According to r²SCAN+rVV10, the reaction O-H* + Ru(EtCp)(dmpd) → O-Ru(dmpd)* + EtCpH (Ru(EtCp)(dmpd) = (2,4-dimethylpentadienyl)(ethylcyclopentadienyl)ruthenium) on amorphous SiO2 with 4.1 OH/nm² (1.45 nm² cell) (remark: this method missed its lab check on barriers; an approximate top, which may be no true saddle; one patch of a glass that a learned potential made; the saddle may be that of another motion; the slab has a lower form) has an energy barrier with respect to the adsorbed state of 1.46 eV and an apparent activation energy relative to the separated reactants of 0.22 eV.

At the rev-vdW-DF2//r²SCAN+rVV10 level, the reaction H* + H* → H2(g) (recombinative desorption) at neighbouring atoms of two dimers in one row (Ge-H and Ge-H) on otherwise clean Ge(001)-2×1 under −3.0% in-plane strain (2.41 nm² cell) (remark: r2SCAN+rVV10 missed its lab check on barriers; a state with two lone dangling bonds may have a lower, spin-polarized form) shows a ΔE‡ of 0.95 eV and a reverse reaction barrier relative to the adsorbed product state of 0.52 eV.

According to RPBE//r²SCAN+rVV10, the reaction Si-H* + SiMe3(NMe2) → Si-NMe2* + SiHMe3 (ligand's swap with surface hydrogen) on Si(100)-(2×1), with one H on each dimer atom (1.18 nm² cell) (remark: not checked against measurements) has an activation energy with respect to the adsorbed reactant of 2.32 eV, a TS energy vs. separated reactants of 2.64 eV, a reverse reaction barrier relative to the adsorbed product state of 2.21 eV and an energetic span δE, max(Ej − Ei) with state j after state i, desorption included of 2.64 eV.

According to RPBE//r²SCAN+rVV10, the reaction GeH4(g) → GeH3* + H* (dissociative adsorption; GeH3 goes to the C atom and H to the Si atom) at the two atoms of one dimer (bare Si and bare C) on clean Si(001)-(2×1) (2.36 nm² cell) (remark: r2SCAN+rVV10 missed its lab check on barriers) has an activation energy with respect to the adsorbed reactant of 0.35 eV, a TS energy vs. separated reactants of 0.40 eV, an energy barrier of the reverse step of 1.75 eV and a max(Ej − Ei) over all states i and later states j of the reaction path of 0.40 eV.